Calculated properties

SrCu2Al (R-3m) | r2SCAN meta-GGA | net magnetic moment μ: 0.00 μB per atom
strontium calcium tungsten oxide SrCa5W2O12 (R3) | HSE06 hybrid DFT | mass density: 5.22 g/cc | E_hull (compound itself excluded from the hull): 41 meV atom⁻¹